Computed values

O3 on the (0001) surface of ruthenium precovered with 5.9 CH3 species per nm² (lateral cell area: 1.02 nm²) was studied in rev-vdW-DF2 (remark: includes a transfer of charge that depends on the cell, and is probably overstated; an adsorbed state may be short-lived; only a state on top of the layer, and a chemisorbed one may have been missed; it may split as it lands), where its Bader charge on the adsorbate (net) equals -0.55 e, its change in surface work function after adsorption equals 1.26 eV and its largest harmonic frequency of the adsorbed species equals 1030 cm⁻¹.
A nearest-neighbor Y_Hf–Si_Hf pair in HfSiO4 (I4_1/amd, #141) (charge -1, atom: Y with 8 O at 2.17 to 2.49 Å, part of the defect) was studied in r²SCAN ΔSCF (remark: such values missed their lab check, which had only other elements), where its Y 3d XPS chemical shift vs. Y on the Hf site (q = -1) equals 0.13 eV, its initial-state term of ΔE_B(Y 3d) (reference: Y on the Hf site, defect charge -1) equals 0.14 eV and its final-state screening term in ΔE_B(Y 3d) relative to Y_Hf(q = -1) equals -0.01 eV.
the reaction Ru(EtCp)2* → Ru(cyclo[C(CHCH3)CHCHCHCH])(EtCp)* + H* on Al-terminated RuAl(100) precovered with 1.9 (EtCp) per nm² (lateral cell area: 1.61 nm²) was studied in rev-vdW-DF2 (remark: this method missed its lab check on clean surfaces' barriers; the layer has a lower arrangement that the search missed; the layer rearranges into a higher form than its reference, and a lower one may exist; the search may have missed a lower arrangement of the layer), where its E_a from the adsorbed reactant equals 1.67 eV, its saddle-point energy with respect to the gaseous reactant equals 0.78 eV and its transition-state destabilisation relative to the clean surface, both energies referenced to the gas (positive = less stable) equals 0.34 eV.
Bi on Al's site in alpha-Al2O3 (R-3c) (net spin 0 μB at charge +2 and 1 μB at charge +1) was studied in DFT-HSE06 (remark: such barriers missed their lab check, and real ones can be far lower), where its hole capture barrier E_b (classical, CCD, initial charge state q = +1) equals 0.31 eV and its nonradiative hole capture barrier in the Marcus approximation, charge state +1 before capture equals 0.20 eV.